At the PBEsol level, Ag2B2SeS3 in P1 shows a formation energy per atom of -0.20 eV/atom. According to r²SCAN, SrNiCu2 in R-3m has a formation energy per atom of -0.04 eV/atom.